First-principles data

## niobium and nitrogen co-doped monoclinic HfO₂ (P21/c) with cation-site and anion-site dopant fractions of 3.12% and 1.56% respectively, zero pressure, one Hf₃₁NbO₆₃N SQS
HSE06 hybrid DFT results
remark: not checked against measurements
theoretical band gap (counting any defect levels): 4.77 eV

## vacuum-separated HfO₂ (100) slab containing 6 cation layers and constructed from the monoclinic structure (space group P21/c), NH₃ coverage of 1 per 27 Å² on each side
LDA on r2SCAN+rVV10 geometries results
remark: not checked against measurements; sensitive to the arrangement of H
magnitude of the difference between its faces' vacuum levels: 0.00 eV

## V_O+2H complex in a-InGaZnO (In:Ga:Zn = 1:4:1), averaged over sites
HISS + transition-state theory with r2SCAN prefactors results
remark: a learned potential made the glass; not checked against measurements
log10 of the lowest-barrier hop's rate per second (charge 0, from two H on metals to one H on metal and a hydroxyl, at 100 °C): -3.6
log10 of the lowest-barrier hop's rate per second (charge 0, from two H on metals to one H on metal and a hydroxyl, at 250 °C): 1.2
log10 of the lowest-barrier hop's rate per second (charge 0, from two H on metals to one H on metal and a hydroxyl, at 400 °C): 3.9

## 4H-SiC, point defect Taᵢ, polytype 4H, defect charge 0, total spin 1/2, point group close to C3v
r2SCAN on HSE06 geometries results
net spin on all the C atoms: 0.31 electrons
net spin on all the Si atoms: 0.33 electrons
net spin on all the Ta atoms: 0.37 electrons

## H2O impurity (one molecule, intact or as two OH) in underdense amorphous InGaZnO₄ (5.24 g/cm³), at a site beside a void where it rests at charge 0 as two hydroxyls, with O bonded to Zn at 2.04 Å, In at 2.21 Å, Zn at 2.27 Å, and O bonded to Zn at 1.98 Å, In at 2.15 Å
HSE06 hybrid DFT results
remark: a learned potential made the glass; not checked against measurements, and a related check on crystals missed; one site in one model
energy as two hydroxyls less that as the whole molecule: -0.48 eV

## freestanding (011)-oriented ZrO₂ thin film 8 cation layers thick, cut from the ferroelectric orthorhombic Pca2_1 phase, bulk polarization along c, 1×2 supercell, OH⁻ on the positive termination and H⁺ on the negative one, each at a coverage of 1 per 76 Å² cell
r2SCAN+rVV10 results
remark: not checked against measurements
mean bond length in cation layer 1 (counted from the polarization's positive face): 2.108 Å
mean bond length in cation layer 2 (counted from the polarization's positive face): 2.150 Å
mean bond length in cation layer 3 (counted from the polarization's positive face): 2.126 Å
mean bond length in cation layer 4 (counted from the polarization's positive face): 2.138 Å
mean bond length in cation layer 5 (counted from the polarization's positive face): 2.129 Å
mean bond length in cation layer 6 (counted from the polarization's positive face): 2.137 Å

## pristine Co(0001), HfCl4 adsorbed on a full inhibitor layer of acetic acid (bound by AcOH → C2H3O2* + ½ H2; 6.8 per nm²), surface cell area 1.47 nm²
transition-state theory on optB88-vdW//r2SCAN+rVV10 results
remark: not checked against measurements; with estimated vibrations
log10 of the rate constant of molecular desorption in s⁻¹ (150 °C): 12.4

## gaseous PtBr2⁺, doublet, cation of: platinum dibromide
ωB97M-V//ωB97X-D3(BJ) results
remark: a ground state's spin is unsure
electronic energy of the quartet relative to the doublet: 0.02 eV

## Mn on the Ni site at the (110) twin boundary in MnP-type NiSi, 1.47 solute atoms/nm²
PBEsol + Landauer transport results
remark: the same calculation in r2SCAN missed its lab check on pure metals' clean boundaries; the functionals differ widely on the added resistance; what a magnetic solute adds depends strongly on the functional; the functionals differ on the solute's moment; may not be converged
specific resistance added to the clean boundary's: 0.31 fΩ m²
specific resistance: 1.46 fΩ m²
mean electron reflection probability: 47.4 %
Landauer conductance per area: 0.3246 ×10¹⁵ S/m²

## YAu₂ [I4/mmm], r2SCAN lattice parameters and atomic positions
PBEsol + Boltzmann transport with a constant relaxation time results
remark: the same calculation in r2SCAN missed its lab check on Hall coefficients for a constant mean free path; the mean Hall coefficient's sign depends on the scattering that is assumed
ordinary weak-field Hall coefficient at 295 K (negative if electron-like) (field along a): -3.19 ×10⁻¹⁰ m³/C
ordinary weak-field Hall coefficient at 295 K (negative if electron-like) (field along c): 1.28 ×10⁻¹⁰ m³/C
ordinary weak-field Hall coefficient at 295 K (negative if electron-like) (averaged over directions): -1.70 ×10⁻¹⁰ m³/C

## gaseous Zr(NH2)2(NMe2)⁺, singlet, cation of: diamido(dimethylamido)zirconium
ωB97X-D3(BJ) results
zero-point energy: 3.608 eV

## α-quartz SiO₂ [P3₂21], point defect Pt_Si, total spin moment of 1 μB in the -3 charge state and 0 μB in the -4 charge state
r2SCAN meta-GGA results
remark: one charge is never the lowest (negative U); an unsure charge correction; such values missed their lab check
emission width at 0 K (hole capture at charge -4): 0.55 eV

## bare Mo(110), (dimethylamino)dimethyl(3,3,3-trifluoropropyl)silane adsorbed, 1.12 nm² cell
rev-vdW-DF2//r2SCAN+rVV10 results
remark: this method missed its lab check on desorption
molecular adsorption energy (negative if bound): -1.21 eV

## Ru(0001) slab with an ordered (2×2) overlayer of O adatoms in threefold hcp positions (¼ monolayer), Cl atom (bonded to Al, and to Ru of the surface) of intact adsorbed AlCl3, surface coverage 0.99 nm⁻²
PBEsol ΔSCF on r2SCAN+rVV10 geometries results
remark: its lab check passed, but had no case like this
core-level Cl 2p3/2 binding energy (from the Fermi level, calibrated to one measured line): 198.80 eV

## CNH(a) → NH(a) + C(a), NiSi₂(111), Si termination
r2SCAN+rVV10//rev-vdW-DF2 results
remark: the same calculation in rev-vdW-DF2 missed its lab check; the surface itself rearranges
activation barrier from the adsorbed reactant: 1.88 eV

## isolated neutral Tc–Pd atom pair, lowest electronic state found, interaction energy divided by the bare nuclear Coulomb repulsion
scalar-relativistic r2SCAN results
remark: not checked against measurements
screening function (0.7 Å apart): 0.0234
screening function (0.8 Å apart): 0.0154
screening function (0.9 Å apart): 0.0102

## atomic F adlayer on the Si/Ti-terminated C54-TiSi₂(131) surface (a < b < c), supercell area of 1.11 nm²
rev-vdW-DF2 results
remark: not checked against measurements; the surface itself rearranges; at best metastable in rev-vdW-DF2
mean formation energy per adsorbate (16.3 per nm², against F2(g)): -3.73 eV

## H-saturated Si(100)-2×1 (two H per dimer, one on each Si), band of the Si-H stretch of SiH bonded to three Si (one mode per cell) at the reacting site before the step Si-H* + BCl3 → Si-BCl2* + HCl, 1.2 nm² surface cell
r2SCAN+rVV10 results
harmonic wavenumber: 2156 cm-1
anharmonic wavenumber (Morse estimate): 2075 cm-1
harmonic wavenumber with D in place of H: 1551 cm-1

## free-standing fluorite (Fm-3m) CeO₂(100) slab with 6 cation layers, H₂O coverage of 3 per 29 Å² on each side
one-shot HSE06 on r2SCAN+rVV10 orbitals and geometries results
remark: not checked against measurements; some molecules are loosely bound and turn easily; sensitive to the arrangement of H; the k-mesh can miss a band edge
ionisation energy (face with the higher vacuum level): 7.60 eV
ionisation energy (face with the lower vacuum level): 7.32 eV

## 3C-SiC (space group F-43m) doped with 1.5×10²¹ cm⁻³ Bi occupying 3.12% of the C sites, neutral dopants in a periodic supercell, undoped r2SCAN lattice parameters, without SOC
TASK on r2SCAN geometries results
remark: not checked against measurements
shift of the conduction band edge on doping (aligned at the host's cores): -0.165 eV
spectral weight kept by the conduction band edge: 95 %
share of the conduction band edge on Bi: 3.5 %

## clean (100) surface of MgO following HBr adsorption to a coverage of 11.4 molecules/nm², 1.41 nm² supercell
RPBE//r2SCAN+rVV10 results
remark: a rebuilt layer, which a real surface needn't reach
shift of the vacuum level from the unmodified surface (against the potential deep in the slab): 2.45 eV

## an isolated pair of neutral Co and Os atoms, lowest electronic state found, classical scattering by the repulsive part of the potential, by centre-of-mass energy
scalar-relativistic ωB97M-V results
remark: not checked against measurements
momentum-transfer cross section (at 100 eV): 3.97 Å²
momentum-transfer cross section (at 300 eV): 2.65 Å²
momentum-transfer cross section (at 1000 eV): 1.57 Å²
momentum-transfer cross section (at 3000 eV): 0.882 Å²

## β-Si3N4(0001) with 6.0 OH and 6.0 NH per nm², reaction O-H* + SiMe2(NMe2)2 → O-SiMe2(NMe2)* + HNMe2 (SiMe2(NMe2)2 = bis(dimethylamino)dimethylsilane), 1.50 nm² cell, gas at 10 Pa
transition-state theory on optB88-vdW//r2SCAN+rVV10 results
remark: r2SCAN+rVV10 missed its lab check on sticking probabilities; a lower path may exist; the slab has a lower form
Arrhenius activation energy of the reaction from the adsorbed state (250 °C): 0.89 eV
log10 of the rate constant of the reaction from the adsorbed state in s⁻¹ (250 °C): 2.9
log10 of the reverse rate constant in s⁻¹ (250 °C): -6.7
log10 of the reaction probability per collision (250 °C): -5.0

## Hf₀.₅Zr₀.₅O₂ (polar orthorhombic Pca2₁) doped with Zn on 6.25% of the cation sublattice and charge-balanced by vacancies on 3.12% of O sites, no applied stress, one quasirandom Hf₁₅Zr₁₅Zn₂O₆₂ supercell, single-domain homogeneous reversal, Pbcm-mediated, O crossing from one side of the cation planes to the other
r2SCAN meta-GGA results
remark: not checked against measurements
switching barrier: 169.4 meV per formula unit
energy of the reversed state relative to the start, with the dopants left in place: 23.5 meV per formula unit
spontaneous polarization (half the charge switched along c): 70.4 μC/cm²

## substitutional H on an O site in amorphous gallium zinc oxide (Ga/Zn = 1/1), defect charge 0, H bridging Zn and Ga at 1.69 and 1.70 Å respectively, H to nearest O 2.59 Å
r2SCAN meta-GGA results
remark: a learned potential made the glass
Bader charge of H: -0.47 e

## bare Si₀.₅Ge₀.₅(001)-2×1 surface, epitaxially strained to silicon (−2.0%), reaction Si2H6(g) → Si2H5* + H* (dissociative adsorption) at the two atoms of one dimer (bare Ge and bare Ge), 2.36 nm² supercell
r2SCAN+rVV10 results
remark: one random arrangement of the alloy
zero-point correction to the activation barrier (from the adsorbed state): -0.04 eV
zero-point correction to the transition-state energy (relative to the separated reactants): -0.02 eV
zero-point correction to the adsorption energy before reaction: 0.02 eV
zero-point correction to the reaction energy (from the separated reactants to the product): 0.02 eV

## gas-phase dissociative electron attachment e⁻ + GaBr3(PMe3) → GaBr3⁻ + PMe3
ωB97M-V//ωB97X-D3(BJ) results
remark: not checked against measurements
thermochemical threshold energy at 0 K: -0.54 eV

## α-GaN, point defect N_Ga, charge 0, C3v symmetry, local vibrational mode: the 2nd highest of 4 found about its light atoms, degenerate, in a phonon gap
PBEsol at r2SCAN's lattice results
remark: its lab check passed, but had no case like this; the structure may be metastable in r2SCAN; further local modes may be missing; may depend on the cell's size and k-points
harmonic wavenumber: 443 cm-1

## solution-phase reaction H₂O + SiF(OH)₃ → HF + Si(OH)₄ (solvent: water), in pure water, 1 M undissociated molecules, continuum solvation only
ωB97M-V/C-PCM//B3LYP-D4 results
remark: checked against only a few measurements
Gibbs energy of reaction at 25 °C: 31.8 kJ/mol

## the gas-phase dissociative ionization e⁻ + AlH(NMe3) → Al(NMe3)⁺ + H + 2 e⁻
r2SCAN-D4//ωB97X-D3(BJ) results
remark: not checked against measurements
thermochemical threshold energy at 0 K: 7.80 eV

## a 6-atom Pt cluster on Ir(111), lowest form found, unreacted with the surface
RPBE results
remark: the same calculation in r2SCAN+rVV10 missed its lab check; a larger cell may hold a lower, longer shape
binding energy per atom against isolated adatoms (positive if bound): 0.37 eV
energy to detach one atom as an isolated adatom: 0.75 eV
energy per atom relative to the bulk metal: 0.23 eV
binding energy per atom against free atoms (positive if bound): 4.60 eV
energy to split into adsorbed clusters of 4 and 2 atoms: 1.08 eV
energy to split into adsorbed clusters of 3 and 3 atoms: 0.78 eV

## aqueous cleavage of the Hf-N bond of Hf(NH2)3-NHHf(NH2)3 (a cluster model of a nitrogen-rich nitride of Hf) by F⁻, microsolvated by 3 extra waters, 1 mol/L etchant, metal binds the entering ligand first
ωB97M-V/C-PCM//B3LYP-D4 results
remark: this method missed its lab check; the change with temperature is unreliable; the metal has fewer neighbors than in many solids, so may react far more easily than its film; the metal may hold too few waters; ωB97M-V's barriers on metals are below measured ones; forms with a further bridge, which can be much lower, were left out
log10 of the Eyring rate per bond in s⁻¹ (80 °C, 1 mol/L of etchant): 8.5